Computed values

| formula | case | theory | remark | result |
|---|---|---|---|---|
| pair of neutral Sn and I atoms in vacuum | lowest-energy electronic solution found, vs. two non-interacting atoms | scalar-relativistic ωB97M-V | not checked against measurements | interaction energy ΔE$_{int}$ at 0.35 Å 9626.7 eV; interaction energy ΔE$_{int}$ at 0.4 Å 6740.6 eV; interaction energy ΔE$_{int}$ at 0.45 Å 4888.1 eV; interaction energy ΔE$_{int}$ at 0.5 Å 3621.2 eV; interaction energy ΔE$_{int}$ at 0.6 Å 2047.9 eV; interaction energy ΔE$_{int}$ at 0.7 Å 1206.5 eV |
| gas-phase dissociation Al(C5Me5)Me → AlMe + C5Me5 | - | ωB97M-V//ωB97X-D3(BJ) | not checked against measurements | BDE at 0 K 1.78 eV |
| a-Ru$_{35}$Al$_{65}$ | from a melt-quench simulation | PBEsol | one sample is partly crystalline; a learned potential made the glass | typical distance from each Ru atom to its closest Ru neighbor 2.96 Å; Ru-to-closest-Al separation (typ.) 2.45 Å; typical distance from each Al atom to its closest Al neighbor 2.62 Å |
| amorphous InGaZnO4 | O atom (neighbours Ga at 1.83 Å (which has 4 O), Zn at 1.98 Å (5 O), In at 2.04 Å (5 O)), defect-free, quenched sample 3, 1 eV broadening, energy scale calibrated to ZnO's measured peak | LAK with a full core hole on r2SCAN geometries | such values missed their lab check; a learned potential made the glass | E$_{onset}$ (O K-edge, σ = 0.25 Mb) 531.64 eV; spectral centroid E$_c$ of the oxygen K-edge absorption in the range 528 to 548 eV 538.45 eV; photon energy of the 1st of 5 absorption maxima at the oxygen K edge 535.0 eV; O K-edge XAS peak position (peak 2 of 5) 538.2 eV; O K-edge absorption peak energy (3rd of 5 peaks) 541.3 eV; 4th peak energy in O K-XANES (of 5 peaks) 544.2 eV |